Computed values

an interstitial O2 molecule in amorphous In-Ga-Zn oxide (In:Ga:Zn = 3:1:1) was studied in HSE06 hybrid DFT (remark: a learned potential made the glass; not checked against measurements, and a related check on crystals missed), where its s.d. of the 0/-2 charge transition level (CTL) among sites beside voids equals 0.20 eV and its s.d. of the -1/-2 charge transition level (CTL) among sites beside voids equals 0.27 eV. an interstitial O2 molecule in amorphous In-Zn oxide (In:Zn = 1:1) was studied in r2SCAN meta-GGA (remark: a learned potential made the glass; not checked against measurements, and a related check on crystals missed), where its s.d. of the 0/-2 charge transition level (CTL) among sites beside voids equals 0.16 eV and its s.d. of the 0/-1 charge transition level (CTL) among sites beside voids equals 0.21 eV.